formula  system  method  remark  energy change per H on filling the vacancy from H$_{2}$ gas (negative if energy is released), charge state +2 when empty and +1 when filled, E$_{F}$ = E$_{C}$ [eV]
O vacancy with one H inside, in amorphous InWO (cation ratio In:W = 5:1)  per-site values, averaged  DD-PBE0  a learned potential made the glass; not checked against measurements; only 6 of 12 sites gave a value  -0.92